First-principles data

- nickel cobalt silicide NiCoSi2 in P21: GGA-PBE mean distance from the Ni site to its 13 nearest neighbours 2.557 Å